1. amorphous InGaZnO₄ quenched at 3 K/ps, In atom (neighbours O at 2.06, 2.10, 2.11 and 2.13 Å; nearest metal Zn at 3.21 Å; 4.26 Å from the defect) at an O vacancy (charge +1; the missing O was bonded to 1 Ga and 2 Zn; nearest metals Ga at 1.5 Å, Zn at 2.0 Å, Zn at 2.0 Å, Ga at 2.9 Å and Ga at 3.0 Å): HSE06 on r²SCAN geometries (remark: a learned potential made the glass; this form is never the stable one in HSE06) s-channel spin population in the atom's projector augmented-wave sphere 0.006 electrons, p-orbital spin population in the atom's PAW sphere 0.002 electrons, d-projected spin population within the atomic PAW sphere 0.001 electrons